DFT results

## scandium titanium germanide (ScTiGe₄) (Amm2), (010) facet, thickness t = 3.7 Å
DFT-PBEsol results
E_surf: 1.54 J m⁻²

## intermetallic Pd₂Au₂Ag₃ (C2/m), (001) facet, thickness t = 12.5 Å
DFT-PBEsol results
E_surf: 1.33 J m⁻²

## YbCr2Si2 (I4/mmm), (100) surface, 3.7 Å film
DFT-PBEsol results
E_surf: 2.10 J m⁻²

## intermetallic Pd₃CuIn₂ (P4/mmm), (101) facet, thickness t = 9.2 Å
rev-vdW-DF2 results
remark: doubtful: it includes the strain energy of another functional's geometry
E_surf: 1.52 J m⁻²

## YbBr2 (Pnnm), (010) surface, 10.2 Å film
DFT-r2SCAN results
E_surf: 0.30 J m⁻²

## Mg3HfNi4 (P4/mmm), (110) surface, 6.5 Å film
DFT-r2SCAN results
E_surf: 1.48 J m⁻²

## scandium indium gallium nitride (Sc₂In₂GaN₅) (Immm), (010) facet, thickness t = 6.8 Å
SevenNet-l3i5 (machine-learned potential) results
E_surf: 0.74 J m⁻²

## Ir₂Ba₂BGe₂ (C2/m), (010) facet, thickness t = 8.6 Å
DFT-HSE06 results
remark: doubtful: it includes the strain energy of another functional's geometry
E_surf: 1.13 J m⁻²

## intermetallic Cu₃Sn (Pm3̄m), (111) facet, thickness t = 8.8 Å
DFT-HSE06 results
remark: doubtful: it includes the strain energy of another functional's geometry
E_surf: 0.78 J m⁻²

## mercury zinc sulfide (HgZn₂S₃) (Imm2), (100) facet, thickness t = 7.8 Å
MACE-MPA-0 (machine-learned potential) results
E_surf: 0.29 J m⁻²

## SbTeSe (C2/m), (100) facet, thickness t = 18.8 Å
DFT-PBEsol results
E_surf: 0.18 J m⁻²

## Mg3Rh2NiIn3 (P-62m), (10-10) surface, 6.5 Å film
DFT-PBEsol results
E_surf: 1.39 J m⁻²

## aluminum silicide (Al₈Si) (I4/mmm), (101) facet, thickness t = 10.8 Å
r²SCAN+rVV10 results
E_surf: 1.22 J m⁻²

## Hf2Fe3Sn (P63/mmc), (10-10) surface, 8.8 Å film
DFT-r2SCAN results
remark: doubtful: it includes the strain energy of another functional's geometry
E_surf: 2.44 J m⁻²

## Ga2GeSe (I-42d), (110) surface, 6.1 Å film
vdW-DF-cx results
remark: doubtful: it includes the strain energy of another functional's geometry
E_surf: 0.70 J m⁻²

## intermetallic Zr₂NbAu (P4/mmm), (110) facet, thickness t = 4.8 Å
DFT-PBEsol results
E_surf: 1.73 J m⁻²

## indium gallium phosphide (In₃GaP₄) (I4̄2m), (100) facet, thickness t = 14.4 Å
DFT-r2SCAN results
E_surf: 1.08 J m⁻²

## Ba2Pt2Al (R-3m), (10-10) surface, 7.5 Å film
SCAN+rVV10 results
remark: doubtful: it includes the strain energy of another functional's geometry
E_surf: 0.88 J m⁻²

## zinc-blende BePo (F-43m), (110) surface, 12.3 Å film
DFT-HSE06 results
E_surf: 0.34 J m⁻²

## intermetallic ScTa₄Fe₅ (P4/mmm), (110) facet, thickness t = 4.3 Å
DFT-HSE06 results
remark: doubtful: it includes the strain energy of another functional's geometry
E_surf: 2.26 J m⁻²

## intermetallic TaRh₂ (Cmmm), (010) facet, thickness t = 6.0 Å
DFT (LDA) results
remark: doubtful: it includes the strain energy of another functional's geometry
E_surf: 3.13 J m⁻²

## L12 Pt3In (Pm-3m), (311) surface, 3.6 Å film
DFT-PBEsol results
E_surf: 1.74 J m⁻²

## hafnium gallium nitride (Hf₂GaN) (R3m), (112̄0) facet, thickness t = 4.8 Å
r²SCAN+D3(BJ)-ATM results
remark: doubtful: it includes the strain energy of another functional's geometry
E_surf: 2.15 J m⁻²

## indium aluminum arsenide (InAl₂As₃) (Cc), (010) facet, thickness t = 18.5 Å
DFT-r2SCAN results
E_surf: 0.73 J m⁻²

## barium silver oxide (Ba₄Ag₂O) (P2₁/m), (100) facet, thickness t = 14.6 Å
DFT-r2SCAN results
E_surf: 0.52 J m⁻²

## intermetallic Au₆CuAl₂ (Fmmm), (001) facet, thickness t = 12.4 Å
DFT-r2SCAN results
E_surf: 1.07 J m⁻²

## intermetallic Sr₅Mg₄Zn (P4/mmm), (101) facet, thickness t = 15.9 Å
DFT-HSE06 results
remark: doubtful: it includes the strain energy of another functional's geometry
E_surf: 0.57 J m⁻²

## Y2ScRh3 (Cmmm), (100) surface, 9.4 Å film
PET-OMat-S (machine-learned potential) results
E_surf: 1.27 J m⁻²

## AgCu3 (P4/nmm), (100) surface, 8.2 Å film
PET-OMAD-S (machine-learned potential) results
E_surf: 1.63 J m⁻²

## La₆SbTe₃S₂ (C2/m), (010) facet, thickness t = 13.0 Å
DFT-r2SCAN results
E_surf: 0.88 J m⁻²

## Hg2Zn3Se3Te2 (R3m), (11-20) surface, 8.5 Å film
DFT-r2SCAN results
E_surf: 0.18 J m⁻²

## Ta5Mo4Co (P4/mmm), (110) surface, 6.8 Å film
EAM (force field) results
E_surf: 2.15 J m⁻²